Calculations on PtSiS in Pca2_1, No. 29 with LDA (remark: doubtful: it includes the strain energy of another functional's geometry) yield a formation energy of -0.88 eV atom⁻¹.